- Sc vacancy on the Sc/Si-terminated (010) surface of CrB-type ScSi, unreconstructed surface, lowest-energy termination: RPBE (remark: not checked against measurements) effective formation energy (stoichiometric bulk reference, 300 °C) 0.53 eV
- Y adatom on a CrB-type YSi(010) surface whose outermost layer is yttrium, unreconstructed surface, lowest-energy termination: DFT-PBEsol (remark: not checked against measurements; this ideal face wouldn't be stable in equilibrium) effective formation energy (stoichiometric bulk reference, 300 °C) 2.63 eV
- Ni adatom on Al-terminated D513 Ni2Al3(10-11), unreconstructed surface, lowest-energy termination: DFT-PBEsol (remark: not checked against measurements) effective formation energy (stoichiometric bulk reference, 300 °C) 0.75 eV
- surface Zr vacancy on L1_2-Zr3Al(100) with Al/Zr termination, top atoms rearranged into the most stable geometry found in the bulk-terminated surface cell: RPBE (remark: not checked against measurements; uses lower magnetic states in which it wasn't relaxed) effective formation energy (stoichiometric bulk reference, 300 °C) 1.37 eV